compound  system  method  remark  result
reaction tmm* → CH2CCH2* + CH2* on Al-terminated NiAl(100)  tmm: trimethylenemethane  RPBE//rev-vdW-DF2  -  activation barrier from the adsorbed reactant 2.13 eV
HCOOH(a) → HCO(a) + OH(a) on Mo(110) precovered with 10.7 × 10¹⁴ CO/cm²  supercell area of 1.12 nm²  r²SCAN+rVV10//rev-vdW-DF2  the same calculation in rev-vdW-DF2 missed its lab check on clean surfaces' barriers; the barrier may be too high, as the path starts above the reactants' lowest state  activation barrier from the adsorbed reactant 0.76 eV; reverse activation barrier from the separately adsorbed products 2.06 eV; energy of the transition state less that on the clean surface, both relative to the gas 1.41 eV
the reaction CH3CH(CH3)OH* → CH3C(CH3)OH* + H* on Ru(0001) precovered with 9.8 O per nm²  1.02 nm² cell  RPBE//rev-vdW-DF2  the barrier may be too high, as the path starts above the reactants' lowest state; the barrier may be too low, as DFT didn't follow the whole path  activation barrier from the adsorbed reactant 1.85 eV; energy of the transition state relative to the gas-phase reactant 1.61 eV
CH3CHCH2NCH3* dissociating to CH3CHCHNCH3* + H* on Al/Cu-terminated θ-CuAl2(101)  -  rev-vdW-DF2  this method missed its lab check; the surface itself rearranges  activation barrier from the adsorbed reactant 1.11 eV
reaction Hf(MeCp)(NH)* → Hf(MeCp)* + NH* on Hf/N-terminated HfN(100)  -  rev-vdW-DF2  this method missed its lab check  activation barrier from the adsorbed reactant 2.37 eV
the reaction Rh(EtCp)(chd)* → Rh(EtCp)* + chd* on Rh(211) precovered with 7.9 O per nm²  1.78 nm² cell, chd: 1,3-cyclohexadiene  rev-vdW-DF2  this method missed its lab check on clean surfaces' barriers; the layer rearranges into a higher form than its reference, and a lower one may exist; an adsorbate's ring lies on the surface, and has nearly left its metal  activation barrier from the adsorbed reactant 0.13 eV
H transfer from adsorbed CCHCHCHCC to the Si/Ti-terminated C54-TiSi2(131) surface (unit cell with a < b < c) to give CCCHCHCC* and H*  -  r²SCAN+rVV10//rev-vdW-DF2  the same calculation in rev-vdW-DF2 missed its lab check; the surface itself rearranges; a much lower path may exist  activation barrier from the adsorbed reactant 1.57 eV
bond scission of adsorbed CHC(O)CCHO that gives CHCC(CH)O* and O* on iridium (100)  -  r²SCAN+rVV10//rev-vdW-DF2  the same calculation in rev-vdW-DF2 missed its lab check; the barrier may be too low, as DFT didn't follow the whole path  activation barrier from the adsorbed reactant 1.16 eV
AlH(CH3)2* → Al(CH3)2* + H* over Al-terminated RuAl(100) in the presence of 11.2 CO per nm²  supercell area of 1.07 nm²  rev-vdW-DF2  this method missed its lab check on clean surfaces' barriers; an adsorbed state may be short-lived; the surface itself rearranges; the layer rearranges into a higher form than its reference, and a lower one may exist  activation barrier from the adsorbed reactant 1.42 eV
the reaction Mo(N(CH3)2)2* → Mo(N(CH3)2)* + N(CH3)2* on Mo/Si-terminated tetragonal MoSi2(110)  -  r²SCAN+rVV10//rev-vdW-DF2  the same calculation in rev-vdW-DF2 missed its lab check  activation barrier from the adsorbed reactant 1.67 eV